SnGe4SiN8 (C2/m), neutral Sn-on-Ge antisite (4-fold site), 28-atom cell, from the pure elements | LDA (remark: doubtful: it includes the strain energy of another functional's geometry) | formation energy 0.71 eV
FeCrSi2 (P21) | PBEsol | unit-cell parameter a 4.493 Å | lattice constant b 4.456 Å | unit cell dimension c 4.495 Å | D$_{calc}$ 6.054 g/cm³ | average distance from each atom to its closest neighbor 2.274 Å | conventional unit-cell parameter β 90.87 °